Computed values

In2 N4 Sc1 Y1 [Pmm2], +1.6% strain along [100], no Poisson relaxation | optB88-vdW | electron effective mass m*: 0.17 m0
ordered Ge$_{0.75}$Si$_{0.25}$O$_2$ [R-3] | PBE+D3 | electron effective mass m*: 0.20 m0
C3 Si2 Ti1 [P3m1], biaxial ε$_∥$ = -1.5%, (0001) plane | DFT (LDA) | electron effective mass m*: 1.14 m0
ordered CsPbCl$_{1.5}$Br$_{1.5}$ [P-4m2], under an applied pressure of 2 GPa | PBE+D3(BJ) | electron effective mass m*: 0.20 m0
Ga1 N3 Sc1 Y1 [Imm2] | DFT (LDA) | electron effective mass m*: 0.33 m0
Hf1 Mo1 O5 [Pm], [100] axis strained uniaxially by +3% | DFT (PBE) (remark: doubtful) | electron effective mass m*: 0.71 m0
SnSiGeO6 [P1], -1.5% biaxial strain in the (001) plane | DFT (PBE) | electron effective mass m*: 0.49 m0
Al8As7Sb [Pmm2] | MS2 (remark: doubtful) | electron effective mass m*: 0.31 m0
ordered Hf$_{0.5}$Ti$_{0.5}$GeO$_4$ [Pmm2], [010] axis strained uniaxially by +2% | optB88-vdW | electron effective mass m*: 0.38 m0
gamma-GaSe [R3m], biaxial ε$_∥$ = -1%, (0001) plane | optB88-vdW | electron effective mass m*: 0.10 m0 [experiment: unstrained GaSe (hexagonal, P63/mmc): electron mass = 1.6 m_e (along c)]
Mg3P2 [P-3m1] | DFT (PBEsol) | electron effective mass m*: 0.33 m0
ordered Sn$_{0.5}$Ge$_{0.5}$Se$_{0.25}$Te$_{0.75}$, 2D sheet, under an in-plane biaxial strain of +1.6% | rev-vdW-DF2 | electron effective mass m*: 0.34 m0
Na1 O3 Sb1 [Cmcm] | DFT (PBEsol) | electron effective mass m*: 0.48 m0
Al2 Lu1 O6 Y1 [P-3m1], biaxial ε$_∥$ = +1.6%, (0001) plane | DFT (PBE) (remark: doubtful) | electron effective mass m*: 0.29 m0
Cd1 In2 Te4 [I-4], same cell size and shape as CdGa$_2$Te$_4$ | rSCAN | electron effective mass m*: 0.18 m0 [experiment: unstrained Cd1 In2 Te4 (I-4): electron mass = 0.15 m_e (approximate, thermoelectric power)]
Br1 I2 Pb1 Rb1 [P4/mmm], under an applied pressure of 3 GPa | DFT (PBE) | electron effective mass m*: 0.13 m0